{"formula": "Te", "sg": "Pm-3m, #221", "xc": "PBE+D3(BJ)", "density ρ [g/cm³]": 6.764, "average nearest-neighbor distance [Å]": 3.152, "lattice parameter along the a axis [Å]": 3.152, "shortest interatomic distance involving Te [Å]": 3.152, "experimental value": "Te (hexagonal-rhombohedral, metallic, P3121): density = 6.24 g/cm³"}
{"formula": "YSc6AlN8", "sg": "Pm, #6", "xc": "LDA", "density ρ [g/cm³]": 4.680, "average nearest-neighbor distance [Å]": 2.166, "lattice parameter along the a axis [Å]": 6.291, "lattice parameter b [Å]": 3.147, "c-axis length [Å]": 8.920, "conventional unit cell angle β [°]": 90.14}
{"formula": "HfSiC2", "sg": "P6_3mc, #186", "xc": "PBE", "density ρ [g/cm³]": 7.144, "average nearest-neighbor distance [Å]": 1.962, "lattice parameter along the a axis [Å]": 3.378, "avg. NN distance at the Hf site (4 neighbors) [Å]": 2.136}
{"formula": "Y2F3Cl3", "sg": "P-6m2, #187", "xc": "PBEsol", "density ρ [g/cm³]": 4.264, "lattice parameter along the a axis [Å]": 4.414}
{"formula": "MoFe6Co", "sg": "P-6m2, #187", "xc": "PBEsol", "density ρ [g/cm³]": 9.650, "average nearest-neighbor distance [Å]": 2.402, "lattice parameter along the a axis [Å]": 4.979, "c-axis length [Å]": 3.926, "avg. NN distance at the Fe site (12 neighbors) [Å]": 2.460}
{"formula": "K2TaBiO6", "sg": "P4/mmm, #123", "xc": "PBEsol", "density ρ [g/cm³]": 6.868, "average nearest-neighbor distance [Å]": 2.179, "lattice parameter along the a axis [Å]": 4.083, "c-axis length [Å]": 8.180, "avg. NN distance at the Bi site (6 neighbors) [Å]": 2.072}
{"formula": "SrPbPI", "sg": "Pmm2, #25", "xc": "PBE+D3(BJ)", "density ρ [g/cm³]": 4.349, "average nearest-neighbor distance [Å]": 2.880, "lattice parameter along the a axis [Å]": 4.248, "lattice parameter b [Å]": 4.825, "c-axis length [Å]": 8.431, "avg. NN distance at the P site (4 neighbors) [Å]": 2.814}
{"formula": "Os4HgPb", "sg": "P-6m2, #187", "xc": "PBEsol", "density ρ [g/cm³]": 19.55, "average nearest-neighbor distance [Å]": 2.581, "lattice parameter along the a axis [Å]": 4.589, "c-axis length [Å]": 5.444, "average distance from the Os site to the atoms in its nearest-neighbour shell [Å]": 2.810}